Simulation summary

amorphous InGaZnO4 after 0.9 per nm² O-to-2 F replacements on the bare surface, recoil ejection of InF from the surface, kick along the outward normal to the group InF as a whole with ligands that it shared with its neighbours, which has 3 In-O and 1 F-Ga bonds to the surface and whose In lies 1.10 Å below the highest atom, 1.16 nm² cell at 0 K, one trajectory after a recoil of 13.1 eV by r²SCAN molecular dynamics (remark: a learned potential made the glass) → InF height at 132.43 fs relative to its initial position 3.52 Å, InF height at 174.42 fs relative to its initial position 4.00 Å